{"compound": "isolated slab with 6 metal-atom layers built from bulk P21/c Hf0.5Zr0.5O2 in the (001) orientation", "system": "Hf/Zr alternating planes, 2×1 cell, bare surfaces, 2 Sm_Hf and 1 V_O per 53 Å² cell, dopants in the surface cation layer of the face whose vacuum level was lower before doping", "method": "one-shot HSE06 on r²SCAN+rVV10 orbitals and geometries", "remark": "the same calculation in r2SCAN+rVV10 missed its lab check; includes a rearrangement of a face with the dopants in the middle", "segregation energy from the film's middle (negative if favorable) [eV per Sm]": -0.823}